(Al, Ti)-codoped Pbcn HfO2 with 6.25% Al and 3.12% Ti on the cation sublattice and 1.56% compensating vacancies on the O sublattice, stress-free, one quasi-random Hf29Al2TiO63 cell by HSE06 on r2SCAN+rVV10 geometries (remark: not checked against measurements) → energy relative to the polar Pca21 phase -12.2 meV per formula unit
antipolar orthorhombic (Pbca) ZrO2 doped with 3.12 cat.% Te, stress-free, one quasi-random Zr31TeO64 cell by LDA (remark: not checked against measurements) → energy relative to the polar Pca21 phase -10.3 meV per formula unit
monoclinic (P21/c) Hf0.5Zr0.5O2 with La on 3.12% and Ga on 3.12% of cation sites and compensating vacancies on 1.56% of O sites, stress-free, one quasi-random Hf15Zr15LaGaO63 cell by r2SCAN+rVV10 (remark: not checked against measurements) → energy relative to the polar Pca21 phase -19.0 meV per formula unit
tetragonal (P42/nmc) Hf0.5Zr0.5O2 with Lu on 3.12% of the cation sites and Ta on 3.12% of the cation sites, stress-free, one quasi-random Hf15Zr15LuTaO64 cell by r2SCAN (remark: the same calculation in r2SCAN+rVV10 missed its lab check) → energy relative to the polar Pca21 phase 53.0 meV per formula unit
antipolar orthorhombic (Pbca) ZrO2 with Sr on 6.25% of the cation sites and compensating vacancies on 3.12% of the O sites, with the dopants filling adjacent cation planes in turn, normal to the polar phase's c axis, stress-free, Zr30Sr2O62 cell by LDA (remark: not checked against measurements) → energy relative to the polar Pca21 phase -5.1 meV per formula unit
(In, Ta):ZrO2, antipolar orthorhombic Pbca, In/(all cations) = 3.12%, Ta/(all cations) = 3.12%, stress-free, one quasi-random Zr30InTaO64 cell by PBEsol (remark: not checked against measurements) → energy relative to the polar Pca21 phase -11.7 meV per formula unit
monoclinic P21/c HfO2 with Zr replacing 75% of the cations, the Zr filling neighbouring cation planes one after another, normal to the polar phase's c axis, stress-free, Zr24Hf8O64 cell by PBEsol (remark: not checked against measurements) → energy relative to the polar Pca21 phase -54.4 meV per formula unit
antipolar orthorhombic Pbca HfO2 with a scandium cation fraction of 18.8% and a compensating oxygen-vacancy concentration of 4.69% of O sites, stress-free, one quasi-random Hf26Sc6O61 cell by r2SCAN (remark: not checked against measurements; the polar phase is strongly distorted; a more distorted form of the stress-free polar phase is lower) → energy relative to the polar Pca21 phase -10.4 meV per formula unit
Pb-doped, O-deficient tetragonal HfO2 (P42/nmc) with Pb on 9.38% of cation sites and compensating vacancies on 4.69% of O sites, stress-free, one quasi-random Hf29Pb3O61 cell by LDA (remark: the same calculation in r2SCAN+rVV10 missed its lab check; the tetragonal cell is distorted, and is tetragonal only on average) → energy relative to the polar Pca21 phase -23.0 meV per formula unit
monoclinic (P21/c) Hf0.5Zr0.5O2 with Gd on 12.5% of the cation sites, Ge on 6.25% of the cation sites and compensating vacancies on 3.12% of the O sites, stress-free, one quasi-random Hf13Zr13Gd4Ge2O62 cell by r2SCAN+rVV10 (remark: not checked against measurements) → energy relative to the polar Pca21 phase -5.1 meV per formula unit
monoclinic (P21/c) HfO2 with Y on 6.25% of the cation sites and Nb on 6.25% of the cation sites, stress-free, one quasi-random Hf28Y2Nb2O64 cell by r2SCAN (remark: not checked against measurements) → energy relative to the polar Pca21 phase -52.8 meV per formula unit
Hf0.5Zr0.5O2:Ce (3.12 cat%) in the monoclinic P21/c phase, stress-free, one quasi-random Zr16Hf15CeO64 cell by r2SCAN (remark: not checked against measurements) → energy relative to the polar Pca21 phase -48.5 meV per formula unit
antipolar orthorhombic (Pbca) HfO2 with Zr on 25% of the cation sites, with the dopants filling adjacent cation planes in turn, normal to the polar phase's a axis, stress-free, Hf24Zr8O64 cell by LDA (remark: not checked against measurements) → energy relative to the polar Pca21 phase -17.3 meV per formula unit
tetragonal (P42/nmc) HfO2 with Gd on 6.25% of the cation sites, Ti on 3.12% of the cation sites and compensating vacancies on 1.56% of the O sites, stress-free, one quasi-random Hf29Gd2TiO63 cell by PBEsol (remark: the same calculation in r2SCAN+rVV10 missed its lab check) → energy relative to the polar Pca21 phase 20.2 meV per formula unit
monoclinic (P21/c) ZrO2 with Y on 6.25% of the cation sites and Nb on 6.25% of the cation sites, stress-free, one quasi-random Zr28Y2Nb2O64 cell by LDA (remark: not checked against measurements) → energy relative to the polar Pca21 phase -33.2 meV per formula unit
non-polar orthorhombic (Pbcn) HfO2 with Al on 12.5% of the cation sites and Ta on 12.5% of the cation sites, stress-free, one quasi-random Hf24Al4Ta4O64 cell by PBEsol (remark: not checked against measurements) → energy relative to the polar Pca21 phase -8.3 meV per formula unit
monoclinic (P21/c) HfO2 with Al on 3.12% and Gd on 3.12% of cation sites and compensating vacancies on 1.56% of O sites, stress-free, one quasi-random Hf30AlGdO63 cell by HSE06 on r2SCAN+rVV10 geometries (remark: not checked against measurements) → energy relative to the polar Pca21 phase -62.2 meV per formula unit
monoclinic ZrO2, space group P21/c, doped with yttrium (12.5% of cation sites) and containing 3.12% compensating oxygen vacancies, stress-free, one quasi-random Zr28Y4O62 cell by HSE06 on r2SCAN+rVV10 geometries (remark: not checked against measurements; a more distorted form of the stress-free polar phase is lower) → energy relative to the polar Pca21 phase -54.2 meV per formula unit
(Sc, Ta):Hf0.5Zr0.5O2, antipolar orthorhombic Pbca, Sc/(all cations) = 12.5%, Ta/(all cations) = 12.5%, stress-free, one quasi-random Hf12Zr12Sc4Ta4O64 cell by r2SCAN (remark: not checked against measurements) → energy relative to the polar Pca21 phase -12.7 meV per formula unit
P42/nmc tetragonal Hf0.5Zr0.5O2 containing 12.5% indium and 12.5% tantalum on the metal sites, stress-free, one quasi-random Hf12Zr12In4Ta4O64 cell by r2SCAN (remark: the same calculation in r2SCAN+rVV10 missed its lab check) → energy relative to the polar Pca21 phase 35.5 meV per formula unit
monoclinic (P21/c) Hf0.5Zr0.5O2 with S on 3.12% of the anion sites, stress-free, one quasi-random Hf16Zr16O62S2 cell by r2SCAN (remark: not checked against measurements) → energy relative to the polar Pca21 phase -59.8 meV per formula unit
(Y, Nb):HfO2, antipolar orthorhombic Pbca, Y/(all cations) = 3.12%, Nb/(all cations) = 3.12%, stress-free, one quasi-random Hf30YNbO64 cell by r2SCAN+rVV10 (remark: not checked against measurements) → energy relative to the polar Pca21 phase -19.6 meV per formula unit
Mg-doped, O-deficient tetragonal HfO2 (P42/nmc) with Mg on 3.12% of cation sites and compensating vacancies on 1.56% of O sites, stress-free, one quasi-random Hf31MgO63 cell by LDA (remark: the same calculation in r2SCAN+rVV10 missed its lab check) → energy relative to the polar Pca21 phase 49.1 meV per formula unit
antipolar orthorhombic Pbca Hf0.5Zr0.5O2 with a calcium cation fraction of 6.25% and a compensating oxygen-vacancy concentration of 3.12% of O sites, stress-free, one quasi-random Hf15Zr15Ca2O62 cell by PBEsol (remark: not checked against measurements) → energy relative to the polar Pca21 phase -14.8 meV per formula unit